## amorphous InGaZnO4 quenched at 270 K/ps, Zn atom (bonded to 3 O and 1 H; to 4 O without the defect; 1.79 Å from the defect) at an O vacancy holding one H (charge +1; as H on metal; the missing O was bonded to 1 In, 1 Ga and 2 Zn; nearest metals Ga at 1.9 Å, In at 2.2 Å, Zn at 2.3 Å, Zn at 2.5 Å and Zn at 3.6 Å)
DFT-r2SCAN results
remark: such values missed their lab check; a learned potential made the glass; includes a lasting rearrangement of the glass
C_Q(⁶⁷Zn): -31.7 MHz
electric field gradient asymmetry parameter: 0.23